DFT results

Calculations on MgMnO3 (R-3) (start: r²SCAN) with DFT (r2SCAN) yield a band gap of the r2SCAN run from which G0W0 starts of 2.50 eV.
With DFT (r2SCAN), we obtain for VO (Pmmn) (start: r²SCAN) a band gap of the r2SCAN run from which G0W0 starts of 1.58 eV.
Calculations on infinite-layer CaCuO2 (start: r²SCAN) with DFT (r2SCAN) yield a band gap of the r2SCAN run from which G0W0 starts of 0.41 eV.
With DFT (r2SCAN), we obtain for MoBO4 (I4_1/amd) (start: r²SCAN) a band gap of the r2SCAN run from which G0W0 starts of 0.82 eV.